{"formula": "A15 Mo3Os", "sg": "Pm-3n", "xc": "DFT-r2SCAN", "magnetic moment per atom [μ_B/atom]": 0.0}